First-principles data

the aqueous conversion of [Ce(SO4)2(H2O)5] (distorted capped square antiprismatic, singlet, ligand bound by 4 sulfuryl O) to [Ce(SO4)2(H2O)6] (capped square antiprismatic, singlet, ligand bound by 3 sulfuryl O), balanced by liquid water; ligand, in any protonation state: sulfate by ωB97M-V/SMD//B3LYP-D4 with no outer waters (remark: not checked against measurements) => standard Gibbs energy change at 25 °C 6.8 kJ/mol
aqueous conversion of [Sc(H2PO4)(H2O)5]²⁺ (octahedral, singlet, ligand bound by 1 phosphoryl O, protonated at phosphoryl O ×2) to [Sc(H2PO4)(H2O)7]²⁺ (dodecahedral, singlet, ligand bound by 1 phosphoryl O, protonated at phosphoryl O ×2), balanced by liquid water; ligand, in any protonation state: phosphate by LC-ωPBE-D3(BJ)/SMD//B3LYP-D4 with no outer waters (remark: not checked against measurements) => standard Gibbs energy change at 25 °C 34.6 kJ/mol